First-principles data

Q: What does r²SCAN give for Cd2SiO4 [Fddd]?
A: The energy of formation is -2.07 eV/atom.

Experiment gives HgTe (F-43m) a cohesive energy of 295 kJ/mol, or 1.53 eV per atom (heats of formation). Experiment gives HgTe (sphalerite, F-43m) a density of 8.0855 g/cm³ (298 K, X-ray density).
Task: estimate the r2SCAN+rVV10 result for HgTe [Pnma].
Answer: density 8.42 g/cm³ and cohesive energy 1.71 eV/atom

Q: What does r²SCAN give for Th2Ge [I4/mcm]?
A: The density is 10.62 g/cm³, the energy above competing phases is -12 meV/atom, the cohesive energy is 5.89 eV/atom and the states at Fermi level is 0.60 per eV per atom.

As measured, Tb3Fe5O12 (Ia-3d) has a density of 6.55 g/cm³ (garnet, X-ray density).
Task: estimate the r2SCAN+U result for Tb3Fe5O12 [Ia-3d].
Answer: density 6.58 g/cm³ and energy above competing phases -3 meV/atom

Task: estimate the r2SCAN+U result for BaMoO2 [P4/mmm].
Answer: largest atomic moment 1.97 μB, magnetisation 0.00 T and lead of parallel spins over the best other order -406 meV per magnetic atom

Task: estimate the r2SCAN+rVV10 result for LaPS [Pnma].
Answer: net moment 0.00 μB/atom

Task: estimate the r²SCAN result for Ca4Fe3CrO8 [P-42m].
Answer: largest atomic moment 3.30 μB, magnetisation 0.00 T, size of the spin polarisation at Fermi level 77 % and lead of parallel spins over the best other order -112 meV per magnetic atom

Task: estimate the r²SCAN result for Cr7Se9Cl3 [P1].
Answer: largest atomic moment 3.06 μB and lead of parallel spins over the best other order 5 meV per magnetic atom